Computed values

Task: estimate the r2SCAN+rVV10 result for the W_Hf defect near the amorphous HfO2/1L WSe2 interface (1.8 Å into the amorphous HfO2 from interface 1, at a site bonded to 5 O) (remark: one site in one model; one charge is only metastable; includes a wider rearrangement of the stack; not converged with the cell's size; the same calculation in HSE06 missed its lab check).
Answer: energy separation from the monolayer WSe2 VBM up to the (0/-2) transition level 1.42 eV and energy separation from the monolayer WSe2 VBM up to the (-1/-2) transition level 1.52 eV

Task: estimate the r2SCAN+rVV10 with HSE06 band edges result for iridium substituting for aluminum (Ir(Al)) in tetragonal ordered Ga0.5Al0.5Sb (space group P-4m2) (an ordered alloy) (remark: a lower state may be missing).
Answer: zero-phonon line for electron capture in charge state +1 0.62 eV

Q: What does r2SCAN molecular dynamics give for the recoil ejection of OH from the surface of hydroxylated anatase TiO2(001), with 4.7 terminal OH per nm² (kick along the outward normal to the group OH as a whole, which has 1 O-Ti bond to the surface and whose O lies 0.75 Å below the highest atom, 1.28 nm² cell at 0 K, one trajectory after a recoil of 5.724 eV)?
A: The sphere-integrated magnetic moment on the OH fragment after 6.93 fs is 0.00 Bohr magnetons, the sphere-integrated magnetic moment on the OH fragment after 15.15 fs is 0.00 Bohr magnetons, the sphere-integrated magnetic moment on the OH fragment after 24.15 fs is 0.00 Bohr magnetons, the sphere-integrated magnetic moment on the OH fragment after 37.65 fs is 0.37 Bohr magnetons and the sphere-integrated magnetic moment on the OH fragment after 54.15 fs is 0.50 Bohr magnetons.

Q: What does transition-state theory on r2SCAN+rVV10 give for the reaction Si-CH3 + HBr → Si-Br + CH4 of one molecule with one Si-CH3 bond in porous organosilicate glass (SiCOH) with a CH3:Si ratio of 2:3 (Si27C18O45H54 model) (at one 1.84 Å bond picked for a low transition state, with the attacked Si bonded to 3 O and 1 C, and the leaving C to 3 H and 1 Si at angles of 111°, 111° and 111° to the bond) (remark: not checked against measurements; the glass is a bond-switching model; no tunnelling or back reaction)?
A: The log10 of the attempt frequency in s⁻¹ at 900 °C, including the zero-point energy factor is 12.2.

Q: What does harmonic transition-state theory on optB88-vdW//rev-vdW-DF2 give for the reaction Ru(CH3C(CH2)CC(CH2)CH3)(dmpd)* → Ru(dmpd)* + CH3C(CH2)CC(CH2)CH3* on Ru(10-11) (dmpd: 2,4-dimethylpentadienyl) (remark: the same calculation in rev-vdW-DF2 missed its lab check on barriers)?
A: The log10 of the reverse reaction rate per site in s⁻¹ at unit coverages and 300 °C is 1.4.

Task: estimate the B3LYP-D4/C-PCM result for the second transition state in the aqueous cleavage of the Si-O bond of SiH3-OH by HF (3 further explicit waters, etchant at 1 mol/L, associative path; at this point: 2 H transfers).
Answer: abs(ν_imag) 356 1/cm

Q: What does HSE06 on r2SCAN geometries give for a Ga atom (bonded to 4 O; 3.24 Å from the defect) at interstitial H (charge -1; as H on metal; nearest metals Ga at 1.6 Å, Ga at 2.9 Å, In at 2.9 Å, In at 3.0 Å and Ga at 3.2 Å) in amorphous indium gallium oxide with an atomic In:Ga ratio of 3:1 (remark: such values missed their lab check; a learned potential made the glass; usually not the lowest form at this charge)?
A: The ⁷¹Ga quadrupolar coupling constant C_Q is 12.6 MHz.

Task: estimate the r2SCAN-D4/SMD//B3LYP-D4 result for aqueous-phase scission of the gallium–oxygen bond in GaCl2(H2O)-OGa(OH)2(H2O) (a molecular model for Ga2O3) by HCl (3 further explicit waters, etchant at 1 mol/L, its parts already together, a path on which the metal first binds the new group) (remark: this method missed its lab check; the metal has fewer neighbors than in many solids, so may react far more easily than its film; the metal may hold too few waters; ωB97M-V's barriers on metals are below measured ones; forms with a further bridge, which can be much lower, were left out).
Answer: ΔG‡(25 °C, largest rise from reactants or any earlier minimum) 35.1 kJ/mol and log10(k_Eyring/s⁻¹) per bond at 25 °C with 1 mol/L pre-associated etchant 6.6

Task: estimate the LAK on r2SCAN geometries result for an O atom (bonded to 3 In and 1 Ga; 3.61 Å from the defect) at interstitial H (charge -1; as H on metal; nearest metals Zn at 1.6 Å, Ga at 1.8 Å, Zn at 2.9 Å, Ga at 3.0 Å and Ga at 3.3 Å) in a-InGaZnO (In:Ga:Zn = 1:1:2) (remark: such values missed their lab check; a learned potential made the glass; usually not the lowest form at this charge; includes a lasting rearrangement of the glass).
Answer: ¹⁷O NMR quadrupolar coupling parameter C_Q 1.89 MHz

Task: estimate the CCSD(T)//ωB97X-D3(BJ) result for the gas-phase dissociative ionization e⁻ + Si(NH2)(OMe)3 → Si(OMe)3 + NH2⁺ + 2 e⁻ (remark: not checked against measurements).
Answer: E_th (thermochemical, 0 K) 16.09 eV

Task: estimate the r2SCAN+rVV10 result for the band of the antisymmetric C-H stretch of CH3 bonded to Si (6 modes per cell) at the reacting site after the step SiHMe3 → SiMe3* + H* on clean Ir(111) surface (1.0 nm² cell) (remark: such values missed their lab check in r2SCAN+rVV10; the product may have lower forms).
Answer: intensity-weighted band centre (harmonic) 3063 1/cm, Morse estimate of the anharmonic vibrational wave number 2932 1/cm and harmonic wavenumber with deuterium substituted for hydrogen 2265 1/cm

Q: What does HSE06 on r2SCAN+rVV10 geometries give for 2H-stacked WSe2 (P63/mmc) in which phosphorus substitutes for 2.08% of the selenium atoms (impurity density 6.7×10²⁰ cm⁻³) (bulk layered crystal, periodic array of neutral dopants, at the undoped r2SCAN+rVV10 lattice, no spin-orbit coupling) (remark: this method missed its lab check)?
A: The computed energy gap change due to doping, between the band edges of host character is -0.138 eV.

Task: estimate the r2SCAN+rVV10 result for the etch step (*P)2(*PCl)GaCl → the surface without it + GaCl(g) (GaCl leaving; once the site has reacted with 1 Cl2) on clean GaP(110) (1.25 nm² cell) (remark: it's only for a move to another site; the saddle may be that of another motion).
Answer: transition-state Bader charge of the reacting Ga atom 0.82 e

Task: estimate the DFT (PBEsol) result for the band of the antisymmetric Si-N stretch of N bonded to Hf and two Si (one mode per cell) at the reacting site after the step N-HfCl2(NH2)* + NH3 → N-HfCl(NH2)2* + HCl (earlier: HfCl4 binds at N-H and loses Cl as HCl, then NH3 replaces the grafted group's Cl with NH2, releasing HCl) on NH2/NH-terminated β-Si3N4(0001) (6.0 NH2 nm⁻², 6.0 NH nm⁻²) (1.5 nm² cell) (remark: not checked against measurements; the product may have lower forms).
Answer: infrared intensity I_⊥ (per cell, field perpendicular to the surface plane) 50 km/mol

Task: estimate the DFT (r2SCAN) result for a periodically ordered alloy containing 1 Rh_W per 16 W lattice sites in W (wolfram) (space group Im-3m) (neutral W15Rh cell of symmetry Pm-3m, in tension along [100], other stresses relaxed).
Answer: relative change in volume ΔV/V_0 under 1% tensile strain 0.4 %, relative change in volume ΔV/V_0 under 2.5% tensile strain 1.0 %, relative change in volume ΔV/V_0 under 5% tensile strain 2.0 %, relative change in volume ΔV/V_0 under 7.5% tensile strain 2.8 %, relative change in volume ΔV/V_0 under 10% tensile strain 3.5 % and relative change in volume ΔV/V_0 under 12.5% tensile strain 3.9 %

Q: What does LAK on r2SCAN geometries give for an O atom (bonded to 4 In; 3.72 Å from the defect) at interstitial H (charge -1; as a hydroxyl; nearest metals In at 2.4 Å, In at 2.7 Å, In at 2.8 Å, Ga at 2.9 Å and In at 3.4 Å) in amorphous In-Ga-Zn oxide (In:Ga:Zn = 10:1:1) (remark: such values missed their lab check; a learned potential made the glass; the structure isn't a minimum in HSE06; it may ionize in a larger cell; metals trap two of the electrons, and in HSE06 such forms are almost never as stable as charge +1; includes a lasting rearrangement of the glass)?
A: The ¹⁷O NMR quadrupolar coupling parameter C_Q is -3.45 MHz.